Calculated properties

HSE06 gives Ru5Ge (P2/m, No. 10) (+1% uniaxial strain along [010]) a lowest Γ-point phonon frequency excluding acoustic modes (imaginary reported as negative) of 11.23 1/cm.
PBEsol gives delafossite YCuO2 (R-3m, No. 166) (+1.5% shear strain between [11-20] and [1-100]) a lowest Γ-point phonon frequency excluding acoustic modes (imaginary reported as negative) of 121.6 1/cm.
PET-MAD-S 1.6 (machine-learned potential) gives BaThF6 (Fm-3m) a lowest Γ-point phonon frequency excluding acoustic modes (imaginary reported as negative) of -78.32 1/cm.
r2SCAN predicts that In3YSb2Te6 (Cm, No. 8) has a lowest Γ-point phonon frequency excluding acoustic modes (imaginary reported as negative) of 41.40 1/cm.
PET-MAD-S 1.6 (machine-learned potential) predicts that Cd2Be2STe3 (P3m1) has a lowest Γ-point phonon frequency excluding acoustic modes (imaginary reported as negative) of 21.62 1/cm.
HSE06 predicts that ZrTaGaC (P-3m1, No. 164) has a lowest Γ-point phonon frequency excluding acoustic modes (imaginary reported as negative) of 67.79 1/cm.
PBEsol predicts that Li2ThSnSe4 (P2/m, No. 10) (-3% biaxial strain in the (001) plane) has a lowest Γ-point phonon frequency excluding acoustic modes (imaginary reported as negative) of 34.75 1/cm.
r2SCAN gives BeMg3Te4 (Cm, No. 8) (-0.5% uniaxial strain along [010]) a lowest Γ-point phonon frequency excluding acoustic modes (imaginary reported as negative) of 42.95 1/cm, an orientationally averaged electronic relative permittivity εr,∞ of 5.441 and a zero-frequency electronic refractive index (directional average) of 2.333.
PET-MAD-S 1.6+D3(BJ) (machine-learned potential) gives InGa2Al3Sb6 (P3m1, No. 156) (+1% biaxial strain in the (11-20) plane) a lowest Γ-point phonon frequency excluding acoustic modes (imaginary reported as negative) of 27.38 1/cm.
PBEsol predicts that InGa3P3As (R3m, No. 160) (-0.5% biaxial strain in the (0001) plane) has a lowest Γ-point phonon frequency excluding acoustic modes (imaginary reported as negative) of 41.48 1/cm.
r2SCAN predicts that Mn2AlPb (I4mm) (on the lattice of Mn2AlGe) has a lowest Γ-point phonon frequency excluding acoustic modes (imaginary reported as negative) of 82.84 1/cm.
PBEsol gives B5PAsSb3 (R3m) (+1.5% biaxial strain in the (10-10) plane) a lowest Γ-point phonon frequency excluding acoustic modes (imaginary reported as negative) of 68.78 1/cm.
PET-OMat-S (machine-learned potential) predicts that Mn3AsTe4 (I-42m, No. 121) (remark: not the ground state) has a lowest Γ-point phonon frequency excluding acoustic modes (imaginary reported as negative) of 51.99 1/cm.
LDA predicts that Sn2SiGe5 (Cm, No. 8) (+3% biaxial strain in the (001) plane) has a lowest Γ-point phonon frequency excluding acoustic modes (imaginary reported as negative) of 52.73 1/cm.
r2SCAN predicts that NaBiHf2O6 (R3, No. 146) has a lowest Γ-point phonon frequency excluding acoustic modes (imaginary reported as negative) of 100.5 1/cm, an orientationally averaged electronic relative permittivity εr,∞ of 4.614, a zero-frequency electronic refractive index (directional average) of 2.148 and an extraordinary minus ordinary refractive index of -0.082.
WC predicts that Ba3Mg2Cu2Bi4 (P-3m1, No. 164) has a lowest Γ-point phonon frequency excluding acoustic modes (imaginary reported as negative) of 34.79 1/cm.